Calculated properties

compound & symmetry & case & functional & result \\
\hline
Cu1 N1 S1 Sr2 & P4/mmm & - & HSE06 & calculated VBM–CBM gap 1.06 eV \\
Cu1 Hf1 Na1 Se3 & Cmcm & - & DD-r2SCANH with spin-orbit coupling & DD-r2SCANH minimum direct gap minus fundamental gap 0.05 eV \\
CrB-type YSi & Cmcm & - & PBEsol & net magnetic moment μ 0.00 Bohr magnetons per atom \\
Cs2NaPtH5 & P4/mmm & - & r2SCAN+rVV10 & ρ 4.90 g/cc; energy above the lowest-energy combination of other phases 27 meV/atom; cohesive energy per atom 2.69 eV atom⁻¹ \\
Mg1 N1 Y3 & Pm$\bar{3}$m & - & PBEsol & atomic volume 22.4 A^3/atom \\
TiNiSi-type LaPtSn & Pnma & element: Sn & PBEsol, harmonic & softest optical mode frequency at q = 0 in GGA-PBEsol (negative if unstable) 57 cm⁻¹; highest Γ-point phonon frequency without LO-TO splitting (PBEsol) 177 cm⁻¹; min ω$_{ph}$(q) over cell-doubling q (PBEsol, < 0 if imaginary) 37 cm⁻¹; most negative imaginary-mode wavenumber calculated with the PBEsol functional (0 if none) 0 cm⁻¹; maximum phonon frequency (PBEsol) 178 cm⁻¹; average phonon frequency (PBEsol) 103 cm⁻¹ \\
SrCa7Pd2 & Fm-3m & - & r2SCAN, for the best-conducting or the mean polarisation & lowest plasmon energy (best-conducting or mean polarization) 4.57 eV \\
Br1 Hf1 O1 & P4/nmm & - & r2SCAN+rVV10 & atomic volume 18.3 A^3/atom \\
Hf5 Ni1 Sb3 & P6$_3$/mcm & - & PBEsol, quasi-harmonic to first order & orientationally averaged linear TEC α at T = 300 K (GGA-PBEsol) 10.0 ×10⁻⁶ K⁻¹; average α$_L$ (PBEsol, 300–1000 K) 10.4 ×10⁻⁶ K⁻¹; GGA-PBEsol mean Grüneisen coefficient at 300 K 1.90; (∂P/∂T)_V at 300 K from PBEsol 3.96 MPa/K \\
Al1 Ba2 Bi1 O6 & Fm$\bar{3}$m & - & a calculation of effective masses (r2SCAN on HSE06's structure, without spin-orbit coupling) & average hole effective mass 1.85 m0; conduction-band density of states effective mass 0.16 m0; smallest principal value of the conduction-band effective mass tensor 0.17 m0; m*$_e$ along the heaviest axis 0.17 m0; energy separation to the next conduction band at the CBM 5.00 eV; hole density-of-states effective mass 6.26 m0 \\
Ge1 Hf1 Se1 Te2 & C2/m & - & r2SCAN+rVV10 & net magnetic moment μ 0.00 Bohr magnetons per atom \\
Cl1 I1 N2 Zr2 & R$\bar{3}$m & - & r2SCAN+rVV10 & smallest vertical gap to the next band up among states near the conduction band edge 0.00 eV; smallest energy separation to the next band among states near the valence band maximum 0.00 eV; avg. intralayer hole eff. mass 0.49 m0 \\
Al2 Ir1 Li3 & P4/mmm & - & r²SCAN & ρ 4.60 g/cc; energy above the lowest-energy combination of other phases 131 meV/atom; cohesive energy per atom 3.56 eV atom⁻¹; N(E$_F$) 0.28 per eV per atom \\
Ba1 Ce1 Ni2 P2 & P$\bar{3}$m1 & - & r²SCAN & enthalpy of formation -1.09 eV atom⁻¹ \\
Bi2 Hg1 Pb5 & I4/mmm & - & r2SCAN+rVV10 & net magnetic moment μ 0.00 Bohr magnetons per atom \\
Ba3 N1 Na1 & Pm$\bar{3}$m & - & r²SCAN & atomic volume 38.3 A^3/atom \\